* GaAl3PAs2Sb (space group P1, triclinic): HSE06 hybrid DFT average distance d_avg from Al to the 4 nearest atoms 2.490 angstrom